rock-salt VN (Fm-3m) / G0W0 from r2SCAN / lifetime of electrons at 2 eV by G0W0: 2.31 fs / inelastic mean free path of electrons at 2 eV by G0W0: 0.5 nm / inelastic mean free path of electrons at 5 eV by G0W0: 0.3 nm / lifetime of holes at 2 eV by G0W0: 1.3 fs / inelastic mean free path of holes at 2 eV by G0W0: 0.8 nm
Ti2ZnN (P63/mmc) / G0W0 from r2SCAN / lifetime of electrons at 2 eV by G0W0: 4.5 fs / inelastic mean free path of electrons at 2 eV by G0W0: 1.2 nm / inelastic mean free path of electrons at 5 eV by G0W0: 0.4 nm / lifetime of holes at 2 eV by G0W0: 3.2 fs / inelastic mean free path of holes at 2 eV by G0W0: 0.8 nm